{"formula": "NiHfF7", "sg": "P2/c", "xc": "r2SCAN+rVV10", "ρ [g cm⁻³]": 5.94, "energy relative to competing phases [meV atom⁻¹]": 71, "E_coh [eV per atom]": 5.08}